Q: What does GW (G₀W₀@r²SCAN) give for Ga4 Sb2 Sn1 Te1 [No. 121]?
A: The calculated bandgap is 0.73 eV.

Task: estimate the r2SCAN result for CaSc3Ru2 [P4/mmm].
Answer: number of electrons outside the atoms per formula unit 0.57

Task: estimate the HSE06 result for the praseodymium aluminum hydride PrAlH6 [No. 166] (remark: 4f levels left out).
Answer: calculated smallest valence-to-conduction band separation at the same k-point 3.79 eV

Q: What does r²SCAN+rVV10 give for BiSn2Cl7 [C2/c]?
A: The mean Bader basin volume V_Bader of Bi is 22.4 Å^3, the mean Bader basin volume V_Bader of Sn is 26.7 Å^3 and the mean Bader basin volume V_Bader of Cl is 29.1 Å^3.

Q: What does r2SCAN give for the Hf-In compound Hf3In5 [No. 65]?
A: The ratio of absorption cross-section to particle volume for a small sphere suspended in water at wavelengths of 400 to 700 nm is 12 μm²/μm³ and the ratio of absorption cross-section to particle volume for a small sphere suspended in water at wavelengths of 700 to 1350 nm is 4.6 μm²/μm³.

Task: estimate the r2SCAN result for the Hf-Zr-Ti-Nb compound HfZrTiNb [No. 99].
Answer: free-carrier plasma energy without interband screening 4.28 eV, lowest principal unscreened plasma frequency 3.62 eV, energy of the lowest plasmon mode 12.44 eV, Q_LSP (−ε′/ε″) at 633 nm 0.18, solar-weighted absorptance of an optically thick sample 37 % and light transmittance τv of a 10 nm layer 20 %

Task: estimate the r2SCAN result for B33 ZrNi.
Answer: modulus of the nickel nuclear quadrupole coupling e²Qq/h 19.2 MHz and highest nuclear quadrupole resonance frequency of nickel 10.2 MHz

Task: estimate the r2SCAN result for Zr3Au2Zn [P4/mmm].
Answer: magnetic moment 0.00 μ_B/atom